Simulation summary

When mercury(II) metavanadate (Pbcn) is calculated with r²SCAN+D4, the bulk modulus is 130 GPa.
When V$_3$Cr$_3$GaGe (Ia$\bar{3}$) is calculated with r²SCAN, the bulk modulus is 111 GPa.
When CuAu$_3$Ga$_3$AlTe$_8$ (P$\bar{4}$) is calculated with r²SCAN+rVV10, the bulk modulus is 57 GPa.
When CaScO2 (Fd-3m) is calculated with r²SCAN, the bulk modulus is 154 GPa.
We ran r²SCAN+rVV10 on Te$_5$Se (I4/mmm) and found that its bulk modulus is 58 GPa.
We ran r²SCAN on CdZn$_2$P$_2$ (P$\bar{3}$m1) and found that its bulk modulus is 80 GPa.
When NiAs-type scandium monotelluride is calculated with GGA-PBEsol, the bulk modulus is 71 GPa.
When Ir$_2$Pt$_6$BeSi$_3$ (F$\bar{4}$3m) is calculated with r²SCAN, the bulk modulus is 240 GPa.